| Formula | Space group | Case | Method | Remark | Result | experiment |
|---|---|---|---|---|---|---|
| K2SrCr2O8 | R-3m | neutral O vacancy (2-fold site), 52-atom cell, from the pure elements | DFT (r2SCAN) | doubtful: the cell's symmetry or starting geometry may have kept it from a lower structure | energy of formation 4.06 eV | - |
| As2Se3 | Pnma | - | DD-RSH-CAM | - | theoretical band gap 1.16 eV | As2Se3 (amorphous): optical gap 1.76 eV (298 K, Tauc gap) |
| trigonal HfSnTe4 | P3m1, no. 156 | I incorporated on the Te sublattice (site 3 of 4), 1 out of 16 | HSE06+D3(BJ) | - | density of states within about 0.4 eV of the Fermi energy 0.237 states/eV per atom | - |
| cubic CaYAgIn | F-43m, no. 216 | Pb incorporated on the In sublattice, 1 out of 8 | PET-OMAD-S (machine-learned potential) | - | ΔE_sub -0.39 eV | - |
| cubic Ti3Mn4Cr | Im-3m, no. 229 | - | DFT-PBEsol | - | heat of formation -0.25 eV per atom | - |
| orthorhombic La2RhNi8Al | Cmmm, no. 65 | neutral Ni-site vacancy (next to 1 Al, 3 La, 7 Ni and 1 Rh), supercell of 36 atoms | hybrid DFT (HSE06) | - | density of states within about 0.4 eV of the Fermi energy 0.546 states/eV per atom | - |
| cubic MnNiSn | F-43m, no. 216 | Al incorporated on the Ni sublattice, 1 out of 8 | DFT-PBEsol | - | DOS spin polarization near EF 21.67 %; total spin moment per cell 27.34 μB; max. atomic spin moment ms 3.404 μB | - |
| orthorhombic Zn3Ga2Ge3N8 | Cmm2, no. 35 | In incorporated on the Ga sublattice (site 1 of 2), 1 out of 4 | r²SCAN+SOC | doubtful: it includes the strain energy of another functional's geometry | ΔE_sub 1.61 eV | - |
| (100) tetragonal MgTi2Pt2 surface | P4/mbm, no. 127 | 11.3 Å thick film | r²SCAN+SOC | - | density of states within about 0.2 eV of the Fermi energy 0.934 states/eV per atom | - |
| CaLaPd5As2 | P4/mmm | neutral Pd vacancy (12-fold site), 36-atom cell | r²SCAN+D3(BJ) | - | density of states within about 0.4 eV of the Fermi energy 0.337 states/eV per atom | - |
| (001) tetragonal KTlCl4 surface | I41/a, no. 88 | 11.3 Å thick film | WC | - | CBM depth below vacuum 5.32 eV | - |
| NbWMn4 | P-3m1 | (10-10) surface, 8.1 Å film | DFT-PBEsol | - | density of states within about 0.2 eV of the Fermi energy 1.317 states/eV per atom; DOS spin polarization near EF 0.03 %; max. atomic spin moment ms 3.261 μB | - |
| hexagonal HfTiPd4Al2 | P-6m2, no. 187 | - | DFT (r2SCAN) | - | density of states within about 0.2 eV of the Fermi energy 0.608 states/eV per atom | - |
| orthorhombic FeCo3Ni12 | Amm2, no. 38 | - | HISS | doubtful: the run may have ended in a false, metastable or unconverged electronic or spin state | magnetic moment per atom 1.15 μ_B/atom | - |
| ZrPd4Al3 | R-3m | Ta substituting for Zr, 1 in 4 | hybrid DFT (HSE06) | - | density of states within about 0.4 eV of the Fermi energy 0.380 states/eV per atom | - |
| La4MnOSe6 | P63mc | Hf substituting for La (site 1 of 2), 1 in 8 | hybrid DFT (HSE06) | - | theoretical maximum bandgap in the neighbourhood of the Fermi energy 2.038 eV; total spin moment per cell 9 μB; max. atomic spin moment ms 4.450 μB | - |